Calculated properties

Compound, System, Theory, Remark, Result
"noncrystalline HfO2 having OH at an areal density of 6.7 per nm², plus the surface species produced by O-H* + Ru(PhEt)(Et-chd) → O-Ru(PhEt)(Et-chd·H)*", "reaction Ru(PhEt)(Et-chd·H)* + H2 → RuH(PhEt)* + Et-chd·H2, 1.19 nm² of surface per supercell", optB88-vdW//r²SCAN+rVV10, not checked against measurements; one patch of a glass that a learned potential made; the precursor's own reaction is doubtful, "ΔE, separated reactants → adsorbed products 0.69 eV; reaction energy between isolated reactants and isolated products 1.05 eV; byproduct desorption energy, E_des 0.35 eV"
bare W(110), "reaction [C2H6N]* + MoO2Br2 → Br* + [C2H6N]MoO2Br* at a full inhibitor layer of bis(dimethylamino)dimethylsilane (bound by SiMe2(NMe2)2 → SiC4H12N* + C2H6N*; 1.3 per nm²), 1.48 nm² cell", r²SCAN+rVV10, -, Bader partial charge on the reacting W atom in the transition-state structure 0.10 e; Bader partial charge on the reacting N atom in the transition-state structure -1.18 e; Bader partial charge on the reacting Mo atom in the transition-state structure 1.15 e; Bader partial charge on the reacting Br atom in the transition-state structure -0.55 e
amorphous Ta2O5 film surface with an areal OH density of 4.7/nm², "reaction Ru(tmm)(CO)3 → Ru(tmm)(CO)2* + CO (Ru(tmm)(CO)3 = tricarbonyl(trimethylenemethane)ruthenium) at a full inhibitor layer of butylphosphonic acid (bound by BuPO3H2 + OH* → PC4H10O3* + H2O; 4.7 per nm²), at a gas pressure of 10 Pa, in a 1.27 nm² simulation cell", transition-state theory on optB88-vdW//r²SCAN+rVV10, "not checked against measurements; a structure isn't fully relaxed; from a constrained structure, not a true saddle; one patch of a glass that a learned potential made; other bonds change too; the inhibitors move aside, over an unknown barrier; the slab has a lower form; with estimated vibrations", "log10 of the surface reaction rate constant relative to the adsorbed state, k in s⁻¹, T = 250 °C -81.4"
"TiN(111) surface with a full O monolayer at bulk-continuation N sites, one in three O present as O-H", "reaction O-H* + Hf(OiPr)4 → O-Hf(OiPr)3* + iPrOH (Hf(OiPr)4 = tetraisopropoxohafnium), at a gas pressure of 10 Pa, in a 1.62 nm² simulation cell", transition-state theory on rev-vdW-DF2//r²SCAN+rVV10, not checked against measurements, "Arrhenius activation energy for desorption of the gaseous product at 250 °C 1.17 eV; lg(k_des/s⁻¹) for gaseous product desorption, T = 250 °C 7.8"